crystal	symmetry	system	method	remark	net moment [μB per atom]
Cu4 Mn1 Pd4	-	(110) surface slab, about 11 Å thick, orientation given in the ordered crystal's axes, with silver in place of the outermost copper	GGA-PBEsol	-	0.48
Co5 Ir2	R-3m	-	optB88-vdW	-	1.15
Fe1 O2 Pt1	-	(11-20) surface slab, about 8 Å thick, orientation given in the ordered crystal's axes, with cobalt in place of the outermost iron	HSE03	doubtful: the cells may be in different spin or electronic states, so their differences needn't come from the stated change	0.48
Mg2 Mn1 Se3 (100) surface	Imm2	4.2 Å thick film	PBEsol+SOC	not the ground state	0.83
Co2 Fe7 (0001) surface	P-3m1	21.8 Å thick film	LDA	-	2.32
B2 Gd1 Ru2 (010) surface	Fddd	8.9 Å thick film	HSE06	-	1.38
γ-manganese dioxide (001) surface	C2/m	6.0 Å thick film	GGA-PBEsol	not the ground state	1.00
Mn2 O6 Zn1 (11-20) surface	P-31m	9.6 Å thick film	r²SCAN	-	0.44
Fe3 Ni1 Pt2	P4/mmm	-	HISS	-	1.85
K1 Se2 V1 (11-20) surface	P6_3/mmc	3.5 Å thick film	WC	-	0.50
Ba2 Mn1 S6 U1	Fm-3m	-	PBEsol+SOC	-	0.48
Rh1 Ta8	-	(110) surface slab, roughly 14 Å in thickness, outermost Ta sites occupied by V	r²SCAN	-	0.52
Rh5NiAl4	P4/mmm	(110) surface, 6.3 Å film	r²SCAN	-	0.22
F6 Fe1 Mg1 Sn1	C2	-	r2SCAN+rVV10	-	0.44
Cr1 Ru5 (010) surface	Cm	6.7 Å thick film	r²SCAN	doubtful	0.00
Fe1 La2 O6 Pd1 (11-20) surface	R-3	5.6 Å thick film	r2SCAN+rVV10	not the ground state	0.40